DFT results

| Crystal | Space group | Method | Density [g/cm³] | Energy above competing phases [meV/atom] | States at Fermi level [per eV per atom] |
|---|---|---|---|---|---|
| Tb2PBr2 | P-3m1 | r2SCAN | 5.99 | -86 | 0.25 |